First-principles data

* Hf2Ti3ZrN6 (space group P-3m1): BEEF-vdW formation energy -1.64 eV/atom